{"compound": "Mg1 N2 Zr1(105) surface", "space_group": "I4₁/amd, #141", "method": "r²SCAN", "surface energy σ [J m⁻²]": 1.62}
{"compound": "Ag4 O5 Ru1", "space_group": "P1̄, #2", "method": "HSE", "atomic volume [A^3/atom]": 14.2}